First-principles data

We ran PBE0-D3(BJ)/SMD//B3LYP-D4 on the NH3-promoted aqueous hydrolysis of the Si-Si bond of Si(SiH3)3-SiH3 (Si cluster model) (3 extra explicit H2O, [etchant] = 1 M, associative pathway) (remark: this method missed its lab check; the change with temperature is unreliable) and found that its log10 of the Eyring rate per bond in s⁻¹ (80 °C, 1 mol/L of etchant) is -4.4.
We ran DLPNO-CCSD(T)/CBS//B3LYP-D4 plus ωB97M-V/SMD solvation on OH⁻-induced splitting of Si(OSiH3)(OH)2-OSiH3 (SiO2 model cluster) at its Si–O bond under aqueous conditions (etchant at 1 mol/L, no additional explicit waters, associative path) (remark: this method missed its lab check; the change with temperature is unreliable; with so few waters the barrier may be far off) and found that its log10 of the Eyring rate per bond in s⁻¹ (80 °C, 1 mol/L of etchant) is 3.7.
We ran LC-ωPBE-D3(BJ)/SMD//B3LYP-D4 on the aqueous cleavage of the Si-N bond of SiCl(OH)2-NHSiH3 (a cluster model of nitride with leftover Cl) by HO2⁻ (keeping its O-O bond) (3 extra explicit H2O, [etchant] = 1 M, associative pathway) (remark: this method missed its lab check; the change with temperature is unreliable; ωB97M-V's Si-N barriers are far below those from measured etch rates) and found that its log10 of the Eyring rate per bond in s⁻¹ (80 °C, 1 mol/L of etchant) is 4.6.
When the aqueous cleavage of the Ti-N bond of Ti(NH2)3-NHTi(NH2)3 (a cluster model of a nitrogen-rich nitride of Ti) by OH⁻ (hydrolysis in 1 M etchant with 3 extra explicit solvent waters) is calculated with ωB97M-V/C-PCM//B3LYP-D4 (remark: this method missed its lab check; the change with temperature is unreliable; the metal has fewer neighbors than in many solids, so may react far more easily than its film; the metal may hold too few waters; ωB97M-V's barriers on metals are below measured ones; forms with a further bridge, which can be much lower, were left out), the log10 of the Eyring rate per bond in s⁻¹ (80 °C, 1 mol/L of etchant) is 8.6.